Calculated properties

Task: estimate the rSCAN result for a neutral O interstitial in MgO in F-43m (32-atom cell, O-rich) (remark: doubtful: it includes the strain energy of another functional's geometry).
Answer: formation energy 1.4 eV

Q: What does PBE+D3(BJ) give for triclinic AgInCl4 in P-1, No. 2?
A: The lattice constant a is 3.819 Å, the lattice constant b is 6.216 Å, the lattice constant c is 6.814 Å, the density is 4.024 g/cm³, the mean distance to the nearest neighbour is 2.563 Å and the mean distance from In to its 6 nearest neighbours is 2.563 Å.

Task: estimate the HSE06 result for the (010) surface of orthorhombic magnesium germanium diphosphide (MgGeP2) in Pna21, No. 33 (12.2 Å film).
Answer: electron affinity 3.8 eV

Q: What does PET-OMat-S (machine-learned potential) give for hexagonal Mn9InGa2 in P-62m, No. 189?
A: The bulk modulus is 70 GPa.

Q: What does PBEsol give for the (10-10) surface of trigonal Sc2InN3 in P-3m1, No. 164 (5.6 Å film)?
A: The electron affinity is 3.5 eV.

Task: estimate the PBE result for a neutral Al vacancy in Al2PAs in R-3m (52-atom cell).
Answer: mean outward shift of the defect site's first shell of neighbours 0.085 Å and largest shift of a host atom 0.136 Å

Task: estimate the PBE result for rhombohedral CdInAlO4 in R3m, No. 160.
Answer: lowest optical phonon at the zone centre (negative if imaginary) 68.63 cm⁻¹

Task: estimate the PBE+D3 result for P substituting for Te in Sn2S3Te in R-3m (1 in 4).
Answer: substitution energy 1.4 eV